Computed values

[DFT-r2SCAN] tetragonal ScRu₂IrC (P4/mmm, #123): avg. Im ε_inter for λ from 800 to 2500 nm = 15
[DFT-r2SCAN] orthorhombic HfCrCo (Imma, #74): magnetization M = 0.00 μB/atom
[r2SCAN+U] triclinic Fe(SeO₄)F (P1̄, #2): modulus of elasticity in shear = 30.8 GPa, E-modulus = 76.9 GPa, Poisson's ratio (μ) = 0.25, density = 3.88 g/cc, bulk modulus B = 48.1 GPa, Ranganathan–Ostoja-Starzewski anisotropy index = 2.6
[DFT-r2SCAN] orthorhombic BaZnO₂ (Cmcm, #63): electron effective mass along a = 0.32 m_0, c-axis electron effective mass = 0.38 m_0, electron m* (∥ b) = 0.41 m_0
[r2SCAN+SOC] (HCl)2(SeCl4) (C2/c): valence-band spin splitting = 0.00 meV, linear-in-k valence-band spin-splitting parameter = 0.00 eV Å, conduction-band spin splitting = 0.00 meV, conduction-band spin-splitting coefficient α = 0.00 eV Å
[DFT-r2SCAN] CsNaNbF6 (P-31c): volume per atom = 20.6 Å3/atom
[DFT-r2SCAN] orthorhombic La₂Pd₉In (Cmmm, #65): 5s orbital population per In atom (occupied states) = 1.1, E_F-referenced center of mass of the occupied In 5s partial DOS = -6.28 eV, 5p orbital population per In atom (occupied states) = 2.0, E_F-referenced center of mass of the occupied In 5p partial DOS = -3.11 eV
[r2SCAN+rVV10] RhBi3 (Im-3): calculated bandgap = 0.00 eV; vs measured: RhBi3 (NiB3 type, orthorhombic, Pnma): band gap 0 eV (a metal, no gap)